DFT results

According to PBEsol on HSE06 geometries, Re on a lattice site (Re<sub>C</sub>) in diamond (C) (charge 0, spin 1/2, about D2d symmetry, nucleus: C with 4 C at 1.54 to 1.56 Å, 2.97 Å from the atom with the most spin, mean of 4 alike) has a ¹³C Fermi contact term a of 0.59 MHz, a b(¹³C) (where A∥ = a + 2b) of 0.73 MHz and a spin density integrated over the atom's Voronoi cell of 0.003 electrons.
According to r2SCAN on r2SCAN+rVV10 geometries, a C atom (bonded to H, N and C; one of 2 alike) of intact adsorbed pyridine on a-Si<sub>3</sub>N<sub>4</sub> terminated by F (4.3 nm⁻²) and NH (4.3 nm⁻²) (adsorbate coverage of 0.86 per nm²) (remark: one small patch, and a learned potential made the glass; the surface is metastable, as it has a lower form) has a C Bader charge (ground state) of 0.48 e.
According to rev-vdW-DF2//r2SCAN+rVV10, the reaction Sc* + 3 F* + 3 HNMe2(g) → Sc vacancy + Sc(NMe2)3(g) + 3 HF(g) at a top Sc atom (originally bonded to 6 F) on six-coordinated surface site of ScF<sub>3</sub>(100) (1.62 nm^2 surface supercell) (remark: r2SCAN+rVV10 missed its lab check on which materials etch; includes a rearrangement of the surface; the vacancy's form may be peculiar to r2SCAN+rVV10) has an overall reaction energy, normalised to the number of atoms removed of 8.29 eV.
According to r2SCAN+rVV10, a slab model of the orthorhombic Pca21 HfO<sub>2</sub> (100) surface (free-standing, 6 cation layers) (polarization ∥ c, clean 1 × 2 supercell (51 Å²), 1 Ce in place of Hf, outermost cation layer) (remark: not checked against measurements; includes a lasting rearrangement of the host) has an average bond-vector distortion on doping, cation layer 1 counted from the dopant side of 0.59 angstrom, an average bond-vector distortion on doping, cation layer 2 counted from the dopant side of 0.21 angstrom, an average bond-vector distortion on doping, cation layer 3 counted from the dopant side of 0.04 angstrom, an average bond-vector distortion on doping, cation layer 4 counted from the dopant side of 0.02 angstrom, an average bond-vector distortion on doping, cation layer 5 counted from the dopant side of 0.01 angstrom and an average bond-vector distortion on doping, cation layer 6 counted from the dopant side of 0.01 angstrom.
According to DFT-r2SCAN, lanthanum interstitial in amorphous GeO<sub>2</sub> (net charge +3, Fermi energy at midgap, cell average over ground-state sites) (remark: not checked against measurements; a learned potential made the glass) has a solution energy with respect to elemental bulk La of -5.59 eV and an E<sub>sol</sub> (ref. free La atom) of -9.52 eV.
At the DFT-r2SCAN level, an O atom (bonded to 1 In and 3 Zn; 3.14 Å from the defect) at an O vacancy holding one H (charge -1; as H on metal; the missing O was bonded to 1 In and 2 Zn; nearest metals Zn at 1.8 Å, In at 1.9 Å, Zn at 1.9 Å, In at 3.1 Å and Ga at 3.5 Å) in amorphous indium gallium zinc oxide with an atomic ratio of In:Ga:Zn = 3:1:2 (remark: not checked against measurements; a learned potential made the glass; it may ionize in a larger cell; metals trap two of the electrons, and in HSE06 such forms are almost never as stable as charge +1; without the cell's charged background, about 0.2 eV higher per unit of positive charge; with the core hole its sign may differ) shows a ΔE<sub>B</sub>(O 1s, initial state) with respect to the pristine-film O average of -0.47 eV and an O 1s BE shift (initial state only, same atom, defective minus pristine) of 0.06 eV.
According to r2SCAN+rVV10, Fe_6 on O-terminated TiN(111), O filling every site of the next N layer (most stable horizontal arrangement) (remark: an idealized termination) has a min. d(Fe–Fe), intracluster of 2.34 angstrom, a nearest-neighbor distance to a surface O atom of 1.92 angstrom, a q<sub>B</sub>(cluster) of 2.44 e, a total Hirshfeld spin moment of the cluster of 20.4 μB and a metal–support adhesion energy of the whole cluster, with the free cluster held in its adsorbed shape (positive if bound) of 7.62 eV.
According to ωB97M-V/SMD//B3LYP-D4, H<sub>3</sub>PO<sub>4</sub>-mediated Zr–O bond scission in the ZrO<sub>2</sub> model cluster Zr(OH)<sub>2</sub>F-OZr(OH)<sub>3</sub> in water (3 additional explicit water molecules, 1 M etchant, pathway in which the metal first binds the incoming group) (remark: this method missed its lab check; the metal has fewer neighbors than in many solids, so may react far more easily than its film; the metal may hold too few waters; ωB97M-V's barriers on metals are below measured ones; forms with a further bridge, which can be much lower, were left out) has a gas-phase electronic energy component of the Gibbs free energy of activation at 25 °C of 191.4 kJ mol⁻¹, an implicit-solvent correction to the activation free energy at 25 °C of -136.2 kJ mol⁻¹, a zero-point correction to the Gibbs free energy barrier at 25 °C of -7.1 kJ mol⁻¹, a thermal enthalpy contribution to ΔG‡ at 25 °C of -1.6 kJ mol⁻¹ and a ΔG‡ − ΔH‡ at 25 °C (entropic term, −TΔS‡) of 2.9 kJ mol⁻¹.
At the HSE06 on r2SCAN+rVV10 geometries level, HfO<sub>2</sub>:Mg (Pca2₁, 3.12% cation-site substitution, 1.56% of O sites vacant for charge balance) (Hf<sub>31</sub>MgO<sub>63</sub> SQS supercell, one configuration, matched to the polar phase's (001) plane at +2% biaxial strain, own lowest-energy orientation) (remark: not checked against measurements) shows a ΔE relative to the polar Pca2_1 film of -11.5 meV per formula unit.
At the HSE06 ΔSCF on r2SCAN+rVV10 geometries level, a C atom (in C2H6In; bonded to 3 H and In; one of 2 alike) of the adsorbed product of the step O-H* + InMe3 → O-InMe2* + CH4 on hydroxylated hexagonal La<sub>2</sub>O<sub>3</sub>(0001) with a surface OH concentration of 10.0 × 10¹⁴ cm⁻² (adsorbate coverage of 0.83 per nm²) (remark: not checked against measurements; one of several forms of this termination; the surface is metastable, as it has a lower form; the product may have lower forms; a little less sure, as it converged slowly) shows a C 1s XPS chemical shift vs. gas-phase In(CH3)3 (C bonded to 3 H and In) of -1.33 eV.
According to DD-r2SCAN, As on N's site next to Fe on Ga's site in wurtzite GaN [P63mc] (in its lowest form at each charge) (remark: not checked against measurements) has an Ω<sub>rel</sub> for q = +1 with E<sub>F</sub> at the valence-band maximum of 15.8 Å^3, a relaxation volume (charge state +1, electron reservoir at the CBM) of 21.8 Å^3, a strain derivative of the defect formation energy, dE_f/dε, for biaxial tension in the (001) plane, q = +1, E<sub>F</sub> at the VBM of -452 meV/% and a formation energy strain slope, uniaxial tension ∥ [100], q = +1, E<sub>F</sub> − E<sub>VBM</sub> = 0 of -152 meV/%.
According to r2SCAN+rVV10, a W atom (in Cl2OW; bonded to O and 2 Cl, and to 3 Si and 3 Co of the surface) of reacted WOCl4 (split into Cl2OW (on Co and Si), Cl (on Si) and Cl (on Co and Si)) on Si-terminated bare CoSi<sub>2</sub>(111) surface (outermost trilayer Si-Co-Si) (adsorbate coverage of 0.91 per nm²) (remark: other products may be lower) has a largest W(adsorbate)–Co(surface) bond distance of 2.65 angstrom and a height relative to the topmost heavy atom of the surface before adsorption of 0.9 angstrom.
At the r2SCAN+rVV10 on rescaled r2SCAN geometries level, Cl at an interstitial site (Cl<sub>i</sub>) in Ag [Fm-3m] (minimum-energy position, CN = 6 (Cl–Ag), via dissociation of HCl into dissolved Cl and free H<sub>2</sub>) (remark: not checked against measurements) shows a dissolution energy neglecting zero-point vibrations of 3.00 eV and a solution energy E<sub>sol</sub> with r²SCAN ZPE of 3.00 eV.
According to DFT-PBEsol, Pd<sub>2</sub>Si [P-62m] (Fe<sub>2</sub>P-type phase, stretched in the [2-1-10] direction under uniaxial stress conditions) (remark: the same calculation in r2SCAN missed its lab check) has a tensile σ<sub>ideal</sub> (first true-stress peak) of 6.94 GPa.
According to RPBE on r2SCAN geometries, Zn at an interstitial site (Zn<sub>i</sub>) in TiB<sub>2</sub> [P6/mmm] (remark: not checked against measurements; may not be converged with the cell's size; it pushes an atom of B off its site) has a Zn defect formation energy (reference: elemental bulk Zn) of 8.78 eV.
At the rev-vdW-DF2 level, solid Cr(C13H15)2 (C13H15 has SMILES CC(C)(C)[c-]1ccc2ccccc21) (molecular solid, P21/c, 2 f.u. per primitive cell) (remark: this method missed its lab check on differences between like compounds; melting and decomposition are ignored; this method overstates metal-organics' vapor pressures, on average over tenfold; this functional's sublimation energies depend on the pseudopotentials) shows a log₁₀(P<sub>sat</sub>/Pa) at 25 °C of -6.8, a log₁₀(P<sub>sat</sub>/Pa) at 150 °C of 0.4, a log₁₀(P<sub>sat</sub>/Pa) at 200 °C of 2.2, a log₁₀(P<sub>sat</sub>/Pa) at 250 °C of 3.7 and a solid–vapour equilibrium temperature at 1 Torr of 470 K.
According to HSE06 on r2SCAN geometries, a Ga atom (bonded to 5 O; 3.76 Å from the defect) at interstitial H (charge -1; as H on metal; nearest metals Ga at 1.6 Å, Ga at 2.1 Å, In at 2.9 Å, Ga at 3.0 Å and Ga at 3.0 Å) in amorphous In-Ga oxide (In:Ga = 1:5) (remark: such values missed their lab check; a learned potential made the glass; usually not the lowest form at this charge) has a C_Q(⁷¹Ga) of 21.4 MHz.
At the r2SCAN+rVV10 level, a free-standing (010) film of 6 cation layers cut from antipolar orthorhombic (Pbca) Hf0.5Zr0.5O2 (indexed on a 10.0 × 5.2 × 5.1 Å cell, Hf and Zr in alternate planes, at +3% biaxial strain, bare) (remark: not checked against measurements; it may have no barrier to the lower form; only metastable) shows a tensile (+) or compressive (−) surface stress along the cell's 5.21 Å axis of -5.80 N/m and a magnitude of the surface shear stress along the 5.21 Å cell edge of 1.26 N/m.
According to DFT-HSE06, near-interfacial C_i defect in an a-SiO<sub>2</sub>/a-InGaZnO<sub>4</sub> stack (located 1.4 Å inside the amorphous InGaZnO<sub>4</sub> layer from interface 2, coordinated by 1 Ga + 2 O at charge +2 and by 2 O + 1 Zn at charge 0) (remark: one site in one model; one charge is only metastable; the glass itself may hold the carrier; includes a wider rearrangement of the stack; not converged with the cell's size; this method missed its lab check) has a thermodynamic transition level ε(+2/+1) relative to the valence band maximum of amorphous InGaZnO<sub>4</sub> of 3.11 eV, a trap depth below the conduction band of amorphous InGaZnO<sub>4</sub>, +2/+1 transition of -0.48 eV, a thermodynamic transition level ε(+2/+1) relative to the valence band maximum of amorphous SiO<sub>2</sub> of 4.27 eV and a trap depth below the conduction band of amorphous SiO<sub>2</sub>, +2/+1 transition of 3.20 eV.
At the optB86b-vdW on r2SCAN geometries level, interstitial Zn in ZrB2 [P6/mmm] (remark: not checked against measurements; may not be converged with the cell's size; it pushes an atom of B off its site) shows a Zn defect formation energy (reference: elemental bulk Zn) of 7.45 eV.
According to DFT (LDA), a parallel-stacked WSi<sub>2</sub>N<sub>4</sub> bilayer on the sliding path from AbBcBbA BcCaCcB to AbBcBbA CaAbAaC stacking (out-of-plane pressure of 4 GPa, stacking labeled bottom to top, anions in uppercase) (remark: not checked against measurements) has a monolayer 2D elastic constant C11 of 579.2 N/m and a monolayer 2D elastic constant C12 of 169.4 N/m.
According to optB88-vdW//rev-vdW-DF2, the reaction Al(acac)Cl2* → AlCl2* + acac* on Al-terminated Ni2Al3(10-11) (acac: acetylacetonate) (remark: the same calculation in rev-vdW-DF2 missed its lab check; DFT didn't follow the whole path) has a reaction barrier measured from the adsorbed reactant of 1.23 eV and a TS energy vs. gas-phase reactant of -1.72 eV.
According to DFT-r2SCAN, a Fe-for-Al substitution (Fe<sub>Al</sub>) in ScAl [Pm-3m] has a QTAIM atomic charge q(Fe) of -1.33 e, an atomic magnetic moment of iron of 2.33 μB, a V<sub>rel</sub> of -3.3 Å^3, a minimum Fe-Sc distance of 2.85 angstrom and a minimum Fe-Al distance of 3.34 angstrom.
According to DFT-r2SCAN, an In atom (bonded to 6 O; 3.92 Å from the defect) at an O vacancy holding two H (charge 0; as two H on metals; the missing O was bonded to 1 In and 2 Ga; nearest metals In at 1.9 Å, Ga at 2.0 Å, Ga at 2.5 Å, Ga at 3.2 Å and Ga at 3.6 Å) in amorphous indium gallium zinc oxide with an atomic ratio of In:Ga:Zn = 2:3:1 (remark: such values missed their lab check, which had only other elements; a learned potential made the glass; includes a lasting rearrangement of the glass) has a QCC C_Q for In-115 of 261 MHz and a η (EFG) of 0.68.